RPBE on r²SCAN+rVV10 geometries gives a short-circuited Cu(111)/HfO$_2$(111)/Cu(111) capacitor with the film in the ferroelectric Pca2_1 phase (6 cation planes thick, fcc Cu strained to fit the film, abrupt single-domain model, polarization counted from cubic fluorite) (remark: the same calculation in HSE06 missed its lab check; the electrode is strained by up to 6.2%; an electrode reconstructed) an n-type SBH (polarization away from the interface) of 1.74 eV, a Φ$_n$ (P pointing toward the interface) of 1.59 eV, a hole injection barrier at the electrode from which the polarization points away of 2.79 eV and a p-type SBH (polarization into the interface) of 2.94 eV.
r²SCAN+rVV10 gives a shorted capacitor of polar (Pca21) Hf0.5Zr0.5O2 (001) between Nb-ended NbN(111) electrodes (8 cation planes thick, ordered alloy, rock-salt NbN strained to fit the film, abrupt single-domain model, polarization counted from cubic fluorite) (remark: the same calculation in HSE06 missed its lab check; an electrode reconstructed) an n-type SBH (polarization away from the interface) of 0.97 eV, a Φ$_n$ (P pointing toward the interface) of 0.32 eV, a hole injection barrier at the electrode from which the polarization points away of 3.62 eV and a p-type SBH (polarization into the interface) of 4.27 eV.
LDA on r²SCAN+rVV10 geometries predicts that a short-circuited NiAl(001)/AlN(0001)/NiAl(001) capacitor with a wurtzite film and Ni-terminated electrodes (8 cation planes thick, CsCl-type NiAl strained to fit the film, abrupt single-domain model) (remark: the same calculation in HSE06 missed its lab check; the electrode is strained by up to 6.0%) has an n-type SBH (polarization away from the interface) of 3.01 eV, a Φ$_n$ (P pointing toward the interface) of 2.42 eV, a hole injection barrier at the electrode from which the polarization points away of 1.30 eV and a p-type SBH (polarization into the interface) of 1.89 eV.
r²SCAN+rVV10 predicts that a shorted FeCAP made of (001)-oriented Pca21 Hf$_{0.5}$Zr$_{0.5}$O$_2$ and (111)-oriented, titanium-terminated TiN electrodes (8 cation planes thick, ordered alloy, rock-salt TiN strained to fit the film, abrupt single-domain model, polarization counted from cubic fluorite, with 1 O removed for each outermost cation at its top interface, polarized away from the top interface) (remark: the same calculation in HSE06 missed its lab check; the film became distorted at an interface) has an n-type SBH (polarization away from the interface) of 1.09 eV, a Φ$_n$ (P pointing toward the interface) of 0.52 eV, a hole injection barrier at the electrode from which the polarization points away of 3.48 eV and a p-type SBH (polarization into the interface) of 4.06 eV.
r²SCAN+rVV10 gives a wurtzite-phase AlN(0001) film with top and bottom WSi$_2$(110) electrodes shorted together (8 cation planes thick, tetragonal WSi2 strained to fit the film, abrupt single-domain model) (remark: the same calculation in HSE06 missed its lab check; an electrode reconstructed) an n-type SBH (polarization away from the interface) of 2.69 eV, a Φ$_n$ (P pointing toward the interface) of 3.01 eV, a hole injection barrier at the electrode from which the polarization points away of 2.25 eV and a p-type SBH (polarization into the interface) of 1.93 eV.
PBEsol in Quantum ESPRESSO on r²SCAN+rVV10 geometries predicts that a shorted FeCAP made of (001)-oriented Pca21 Hf$_{0.5}$Zr$_{0.5}$O$_2$ and (0001)-oriented, nitrogen-terminated MoN electrodes (8 cation planes thick, ordered alloy, NiAs-type MoN strained to fit the film, abrupt single-domain model, polarization counted from cubic fluorite) (remark: the same calculation in HSE06 missed its lab check; the electrode is strained by up to 8.1%; an electrode reconstructed) has an n-type SBH (polarization away from the interface) of 2.29 eV, a Φ$_n$ (P pointing toward the interface) of 2.63 eV, a hole injection barrier at the electrode from which the polarization points away of 1.78 eV and a p-type SBH (polarization into the interface) of 1.44 eV.
TASK on r²SCAN+rVV10 geometries gives a short-circuited Ru(0001)/Hf$_{0.5}$Zr$_{0.5}$O$_2$(001)/Ru(0001) capacitor with a monoclinic (P21/c) film (8 cation planes thick, ordered alloy, clamped to the polar phase's lattice, twofold axis a along the polar phase's long axis, hcp Ru strained to fit the film, abrupt single-domain model) (remark: the same calculation in HSE06 missed its lab check; the electrode is strained by up to 5.9%) an n-type Schottky barrier height Φ$_{Bn}$ (mean of the two interfaces) of 1.62 eV and an average p-type Schottky barrier height of the two interfaces of 3.52 eV.
PBEsol with a finer k-mesh on r²SCAN+rVV10 geometries gives a shorted capacitor of wurtzite Al0.67Sc0.33N (0001) between Pt(111) electrodes (8 cation planes thick, ordered alloy with zigzag chains of the rarer cation, fcc Pt strained to fit the film, single domain, with 1 N added for each outermost cation at its top interface, polarized toward the top interface) (remark: the same calculation in HSE06 missed its lab check) an n-type SBH (polarization away from the interface) of 1.45 eV, a Φ$_n$ (P pointing toward the interface) of 1.43 eV, a hole injection barrier at the electrode from which the polarization points away of 1.30 eV and a p-type SBH (polarization into the interface) of 1.31 eV.
TASK on r²SCAN+rVV10 geometries predicts that a shorted capacitor of polar (Pca21) Hf0.5Zr0.5O2 (001) between Mo(110) electrodes (8 cation planes thick, ordered alloy, bcc Mo strained to fit the film, abrupt single-domain model, polarization counted from cubic fluorite, with 1 O removed for each outermost cation at its top interface, polarized away from the top interface) (remark: the same calculation in HSE06 missed its lab check) has an n-type SBH (polarization away from the interface) of 1.66 eV, a Φ$_n$ (P pointing toward the interface) of 1.86 eV, a hole injection barrier at the electrode from which the polarization points away of 3.68 eV and a p-type SBH (polarization into the interface) of 3.48 eV.
HSE06 band edges on the r²SCAN+rVV10 line-up predicts that a shorted capacitor of wurtzite Al0.75Sc0.25N (0001) between Ti-ended TiB2(0001) electrodes (8 cation planes thick, ordered alloy with zigzag chains of the rarer cation, AlB2-type TiB2 strained to fit the film, abrupt single-domain model) (remark: this method missed its lab check; the electrode is strained by up to 6.8%) has an n-type SBH (polarization away from the interface) of 1.52 eV, a Φ$_n$ (P pointing toward the interface) of 1.99 eV, a hole injection barrier at the electrode from which the polarization points away of 3.60 eV and a p-type SBH (polarization into the interface) of 3.13 eV.
r²SCAN+rVV10 predicts that a shorted capacitor of polar (Pca21) Hf0.5Zr0.5O2 (001) between Si-ended CoSi2(001) electrodes (8 cation planes thick, ordered alloy, fluorite-type CoSi2 strained to fit the film, abrupt single-domain model, polarization counted from cubic fluorite, with 1 O removed for each outermost cation at its top interface, polarized away from the top interface) (remark: the same calculation in HSE06 missed its lab check; the electrode is strained by up to 5.1%) has an n-type SBH (polarization away from the interface) of 1.53 eV, a Φ$_n$ (P pointing toward the interface) of 1.53 eV, a hole injection barrier at the electrode from which the polarization points away of 3.07 eV and a p-type SBH (polarization into the interface) of 3.08 eV.
RPBE on r²SCAN+rVV10 geometries predicts that a shorted capacitor of polar (Pca21) HfO2 (001) between N-ended ZrN(111) electrodes (8 cation planes thick, rock-salt ZrN strained to fit the film, abrupt single-domain model, polarization counted from cubic fluorite) (remark: the same calculation in HSE06 missed its lab check; the electrode is strained by up to 6.9%; an electrode reconstructed) has an n-type SBH (polarization away from the interface) of 2.43 eV, a Φ$_n$ (P pointing toward the interface) of 3.58 eV, a hole injection barrier at the electrode from which the polarization points away of 2.21 eV and a p-type SBH (polarization into the interface) of 1.05 eV.